formula; symmetry; case; measured; theory; remark; result
BeO; P63/m; neutral H interstitial, 36-atom cell, Be-rich; -; PET-OMat-S (machine-learned potential); -; formation enthalpy 2.46 eV
D0c Pt3Al; -; Li atom occupying an Al lattice site, 1 in 8; -; OFR2; doubtful: it includes the strain energy of another functional's geometry; substitution energy 1.55 eV
SnC (tin carbide); P2/m, monoclinic; -; -; GGA-PBEsol; doubtful: it relaxed to a cell whose proportions differ from the given one's by over 8%; volume 22.6 Å³/atom
V2O5; P-1; As substituting for V (5-fold site), 1 in 8; -; rVV10; -; substitution energy 5.35 eV
Pb2Ti4O9ClF; Cm, monoclinic; -; -; LDA; -; direction-averaged hole mass mh (harmonic mean) 3.314 m0
HgZn2S3; P21, monoclinic; Bi atom occupying a Hg lattice site, 1 in 4; -; LDA; doubtful: it includes the strain energy of another functional's geometry; substitution energy 1.27 eV
Ni2MnIn(110) surface; Fm-3m, cubic; 6.3 Å film; -; CHGNet 0.3.0 (machine-learned potential); -; specific surface energy 0.90 J/m²
wurtzite boron phosphide; -; Ni atom occupying a B lattice site, 1 in 36; -; HSE06; -; calculated gap between the highest occupied and lowest unoccupied levels 0.000 eV
ZnHgSeTe; C2, monoclinic; -; -; GGA-PBEsol; -; mixing enthalpy with respect to I-42m Hg2SeTe and I-42m Zn2SeTe 8.411 meV/atom
TaNO(001) surface; C2/m, monoclinic; 12.8 Å film; -; r²SCAN; -; specific surface energy 1.23 J/m²
NbAu; Cmme, orthorhombic; W atom occupying a Nb lattice site, 1 in 16; -; GAM; doubtful: it includes the strain energy of another functional's geometry; substitution energy 0.79 eV
Pt2Ni3Sn4(11-20) surface; P3m1, trigonal; 6.2 Å film; -; r²SCAN; -; vacuum work function 4.63 eV
Ta2Si (ditantalum silicide); I4/mcm, tetragonal; vanadium atom occupying a Si lattice site, 1 in 8; -; LDA; -; D(E) averaged from about 0.4 eV below to about 0.4 eV above EF 0.709 states/eV per atom
SrCaGe4O10; P1, triclinic; -; -; DSH; -; calculated electronic band gap 5.87 eV
thortveitite-type scandium pyrogermanate; -; Nb atom occupying a Ge lattice site, 1 in 6; -; GGA-PBEsol; -; "net spin magnetisation per cell 0.995 Bohr magnetons; maximum spin magnetic moment on a single atom 0.305 Bohr magnetons"
BaSrPdAl(11-20) surface; R3m, rhombohedral; 6.6 Å film; -; r²SCAN; -; vacuum work function 2.60 eV
PrAgPb; P63mc, hexagonal; -; -; r²SCAN; not the ground state; volume 26.9 Å³/atom
BaCaCuBiO5; P4mm; K substituting for Ca, 1 in 4; -; HSE06; doubtful; net spin magnetisation per cell 4.001 Bohr magnetons
Mg3IrCu2; P-3m1; Ni substituting for Cu (site 3 of 3), 1 in 12; -; HSE06; -; substitution energy -0.02 eV
MnRh2Al3(101) surface; P4/mmm, tetragonal; 11.2 Å film; -; HSE06; -; calculated electronic band gap 0.00 eV
SrAg6Sn2; P4/mmm, tetragonal; -; -; r²SCAN; -; D(E) averaged from about 0.4 eV below to about 0.4 eV above EF 0.279 states/eV per atom
NiO; R-3m; -; ordered moment = 2 μB (rhombohedral, for Ni, neutron diffraction); r²SCAN; -; maximum spin magnetic moment on a single atom 1.556 Bohr magnetons
BaCu2Al3; Cmcm, orthorhombic; Au atom occupying a Cu lattice site, 1 in 8; -; GGA-PBEsol; -; D(E) averaged from about 0.4 eV below to about 0.4 eV above EF 0.289 states/eV per atom
beta-aluminum titanate; -; -; -; PBEsol+DMFT; -; "largest long-lived d-shell local moment in the paramagnetic state 0.032 Bohr magnetons; max. d-shell μ_inst 1.172 Bohr magnetons"
Ca2MgPt4Al3; P-4m2, tetragonal; neutral vacancy on the Pt sublattice (site 3 of 3), 40-atom cell; -; r²SCAN; -; D(E) averaged from about 0.4 eV below to about 0.4 eV above EF 0.412 states/eV per atom
Hf2ZnC; P63/mmc; (10-10) surface, 11.2 Å film; -; GGA-PBEsol; -; specific surface energy 2.24 J/m²
Zn5S4Se; I-4m2; (100) surface, 7.7 Å film; -; GGA-PBEsol; -; specific surface energy 0.49 J/m²
Hg2SnSiAs4(100) surface; I-4, tetragonal; 12.0 Å film; -; GGA-PBEsol; -; specific surface energy 0.52 J/m²
HfGe2; P6222; (0001) surface, 21.0 Å film; -; v2-sregTM; -; D(E) averaged from about 0.2 eV below to about 0.2 eV above EF 0.450 states/eV per atom
Ta2WO6; P42/mnm, tetragonal; -; -; TM; doubtful: it includes the strain energy of another functional's geometry; E_form -2.35 eV/atom
PoGa2Se4; I4/m, tetragonal; -; -; OFR2; doubtful: it includes the strain energy of another functional's geometry; E_form -0.49 eV/atom
TaIrAl(10-10) surface; P-62m, hexagonal; 19.3 Å film; -; r²SCAN; -; vacuum work function 4.54 eV